DFT results

At the r2SCAN+rVV10 level, monoclinic iodosyl sulfate (SI2O6) in #15 shows a layer electron affinity of 5.09 eV, a layer thickness between outermost nuclei of 1.79 Å, a layer spacing in the crystal of 4.02 Å and a shortest contact between layers of 2.88 Å.